r²SCAN predicts that La on B's site in zinc-blende BP in F-43m (charge +1, 1 unpaired electron, La relaxed off the site) (remark: rough, as its electronic state depends on the k-points) has a distance from La to P (the 2 nearest P among the neighbors of La and of its starting site) of 2.53 Å, a distance from La to P (the 3rd nearest P among the neighbors of La and of its starting site) of 2.62 Å, a distance from La to P (the 4th nearest P among the neighbors of La and of its starting site) of 2.73 Å and a distance from La to B (the nearest B among the neighbors of La and of its starting site) of 2.77 Å.